First-principles data

SrMg30TiO32 in P4/mmm
functional: r²SCAN+U shifted to the HSE06 gap
theoretical onset above band gap: 3.96 eV
onset of direct absorption at 10 per μm: 6.31 eV
direct absorption at 589 nm: 0.0063 per μm
efficiency of an ideal solar cell 0.5 μm thick by direct absorption: 0.2 %